Computed values

Crystal  Symmetry  Method  Calculated smallest valence-to-conduction band separation at the same k-point [eV]
AlGaSe2  R3m  DFT-HSE06  2.22